As measured, unstrained Mg2SiO4 (forsterite, olivine, Pnma) has a band gap of 8.8 eV (approximate). We ran r2SCANh on magnesium orthosilicate [P-3m1] ((0001)-plane biaxial strain: -2.4%) and found that its calculated lowest direct bandgap is 6.734 eV.
When nickel trialuminide [Pmmm] ((010)-plane biaxial strain: -2.4%) is calculated with r2SCAN meta-GGA, the volume is 13 A^3/atom.